{"formula": "YTlSSe", "sg": "P63mc", "case": "(11-20) surface, 10.1 Å film", "xc": "HSE06", "electron affinity [eV]": 2.14}
{"formula": "InAlBi2", "sg": "I-42d", "case": "(110) surface, 4.6 Å film", "xc": "vdW-DF3-opt1", "electron affinity [eV]": 3.88}
{"formula": "ZnCaBaP₂ (100)", "sg": "Cmc2₁", "case": "8.3 Å slab", "xc": "optPBE-vdW", "electron affinity [eV]": 2.86}
{"formula": "CdRb₂F₄ (001)", "sg": "I4/mmm", "case": "6.9 Å slab", "xc": "sX-LDA", "electron affinity [eV]": 1.59}